ordered GeS0.2Te0.8 (#139) by vdW-DF-C09 → formation enthalpy -0.15 eV atom⁻¹